| formula | space group | case | method | result | experimental value |
|---|---|---|---|---|---|
| CsW$_2$O$_6$ | Fd$\bar{3}$m | - | GGA-PBEsol | theoretical density 7.20 g/cc; density of states at the Fermi level 0.68 per eV per atom | - |
| BiAu$_3$I$_6$ | P312 | - | r2SCAN+rVV10 | theoretical density 7.00 g/cc; energy relative to competing phases 37 meV/atom; E$_{coh}$ 2.46 eV per atom | - |
| Zr$_2$OsCu | Fm$\bar{3}$m | - | r²SCAN | theoretical density 10.36 g/cc; E$_{coh}$ 6.23 eV per atom; density of states at the Fermi level 0.58 per eV per atom | - |
| SrICl | P$\bar{6}$2m | - | r2SCAN+rVV10 | theoretical density 4.55 g/cc; energy relative to competing phases 33 meV/atom; E$_{coh}$ 4.01 eV per atom | SrICl (phase not stated): density 4.1 g/cm³ (Eu2+-doped) |
| PdAl2S4 | P21/c | - | r2SCAN+rVV10 | theoretical density 3.28 g/cc; E$_{coh}$ 4.45 eV per atom | - |
| SrBiO$_3$ | P2$_1$/c | - | r²SCAN | theoretical density 7.39 g/cc; energy relative to competing phases -6 meV/atom; E$_{coh}$ 4.52 eV per atom | - |
| NbO-type tungsten mononitride | - | spin polarisation off | r²SCAN | theoretical density 14.29 g/cc; E$_{coh}$ 6.86 eV per atom; density of states at the Fermi level 0.26 per eV per atom | WN (phase not stated): density 15940 kg/m³ |
| PrPdSb$_2$ | P4/nmm | - | r2SCAN+rVV10 | theoretical density 8.16 g/cc; energy relative to competing phases 2 meV/atom; density of states at the Fermi level 0.62 per eV per atom | - |
| ZrNb2Br6 | P-1 | no spin | r2SCAN+D4 | theoretical density 5.22 g/cc | - |
| Cs$_2$Al$_2$S$_3$Br$_2$ | P$\bar{1}$ | - | GGA-PBE | theoretical density 2.87 g/cc; energy relative to competing phases 2 meV/atom; E$_{coh}$ 3.64 eV per atom | - |
| Tl$_2$V$_2$HBr$_5$ | C2/m | - | r2SCAN+U+rVV10 | theoretical density 5.72 g/cc; energy relative to competing phases 35 meV/atom | - |
| IrIn$_2$ | Fddd | - | GGA-PBE | theoretical density 11.38 g/cc; energy relative to competing phases -13 meV/atom; E$_{coh}$ 4.14 eV per atom; density of states at the Fermi level 0.54 per eV per atom | - |
| CsPdBr$_3$ | Pm$\bar{3}$m | - | r2SCAN+rVV10 | theoretical density 5.53 g/cc; energy relative to competing phases -34 meV/atom; E$_{coh}$ 3.05 eV per atom | - |
| W$_2$Br$_3$Cl$_3$ | Amm2 | - | r2SCAN+U+rVV10 | theoretical density 5.36 g/cc; energy relative to competing phases 25 meV/atom | - |
| Fe$_2$CrSbO$_6$ | P1 | - | r2SCAN+U | theoretical density 5.76 g/cc | - |
| YAcS3 | Pnma | - | r²SCAN | theoretical density 5.43 g/cc; energy relative to competing phases 16 meV/atom; E$_{coh}$ 5.78 eV per atom | - |
| Ti2CrH6 | I4/mmm | - | GGA-PBE | theoretical density 4.28 g/cc; energy relative to competing phases 10 meV/atom; E$_{coh}$ 3.46 eV per atom; density of states at the Fermi level 0.40 per eV per atom | - |
| TiPt3 | P63/mmc | - | GGA-PBE | theoretical density 17.09 g/cc; energy relative to competing phases 13 meV/atom; E$_{coh}$ 6.32 eV per atom; density of states at the Fermi level 0.27 per eV per atom | - |
| CsAg$_2$PS$_4$ | I222 | - | r2SCAN+rVV10 | theoretical density 4.19 g/cc; energy relative to competing phases 14 meV/atom; E$_{coh}$ 3.44 eV per atom | - |
| RbMgP | P6$_3$/mmc | - | GGA-PBE | theoretical density 2.55 g/cc; E$_{coh}$ 2.42 eV per atom | - |
| Ba$_2$LaTaO$_6$ | C2/m | - | r²SCAN | theoretical density 7.08 g/cc; energy relative to competing phases -31 meV/atom; E$_{coh}$ 6.68 eV per atom | - |
| CdNi2O3 | P-3m1 | - | r2SCAN+U | theoretical density 7.42 g/cc; energy relative to competing phases 58 meV/atom | - |
| LiHS | P213 | - | r²SCAN | theoretical density 1.37 g/cc; E$_{coh}$ 3.06 eV per atom | LiHS (P42/mmc): density 1.38 g/cm³ |
| Sc2Ni2Pb | P4/mbm | - | r²SCAN | theoretical density 7.93 g/cc; energy relative to competing phases 24 meV/atom; E$_{coh}$ 4.51 eV per atom; density of states at the Fermi level 0.75 per eV per atom | - |